Calculated properties

rhombohedral BiBaO<sub>3</sub>, Ba vacancy migration, ion charge: 2, path: the easiest that leads in all three directions
functional: r²SCAN on a learned potential's paths
energy barrier for 3D migration: 2.37 eV

MgV<sub>2</sub>O<sub>5</sub> (magnesium vanadium oxide) in Cmcm, #63, Mg vacancy migration, ion charge: 2, path: the easiest that leads in all three directions
functional: r²SCAN+U on a learned potential's paths
energy barrier for 3D migration: 3.62 eV

cubic AlLaO<sub>3</sub> in Pm-3m, #221, La<sub>i</sub> diffusion, ion charge: 3, path: the easiest that leads in all three directions
functional: r²SCAN on a learned potential's paths
energy barrier for 3D migration: 2.00 eV

CsErS2 in P63/mmc, S migration by the interstitial mechanism, path: the easiest that leads in all three directions
functional: r²SCAN+rVV10 on a learned potential's paths
energy barrier for 3D migration: 0.90 eV

CdCl2-type NiCl<sub>2</sub>, Cl vacancy migration, ion charge: -1, path: the easiest that leads in all three directions
functional: r²SCAN+U+rVV10 on a learned potential's paths
energy barrier for 3D migration: 1.72 eV

paramontroseite VO2 in Pnma, O migration by the vacancy mechanism, charge: -2, path: the easiest that leads in all three directions
functional: r²SCAN+U on a learned potential's paths
energy barrier for 3D migration: 1.81 eV

HoCo₂Si₂ in I4/mmm, Coᵢ diffusion, path: the easiest that leads in all three directions
functional: r²SCAN on a learned potential's paths
energy barrier for 3D migration: 2.72 eV

TaRu7 in P-6m2, Ru migration by the vacancy mechanism, path: the easiest that leads in all three directions
functional: r²SCAN on a learned potential's paths
energy barrier for 3D migration: 1.80 eV

Ba<sub>2</sub>ZnSb<sub>2</sub> (barium zinc antimonide) in Ibam, #72, Zn<sub>i</sub> diffusion, ion charge: 2, path: the easiest that leads in all three directions
functional: r²SCAN+rVV10 on a learned potential's paths
energy barrier for 3D migration: 1.37 eV

Hf2S in P63/mmc, S migration by the interstitial mechanism, path: the easiest that leads in all three directions
functional: r²SCAN on a learned potential's paths
energy barrier for 3D migration: 4.18 eV

Sn<sub>2</sub>ZnCdCu<sub>4</sub>S<sub>8</sub> in P-42m, #111, Cu vacancy migration, ion charge: 1, path: the easiest that leads in all three directions
functional: r²SCAN on a learned potential's paths
energy barrier for 3D migration: 1.36 eV

alpha-WSi<sub>2</sub>, Si<sub>i</sub> diffusion, path: the easiest that leads in all three directions
functional: r²SCAN on a learned potential's paths
energy barrier for 3D migration: 2.15 eV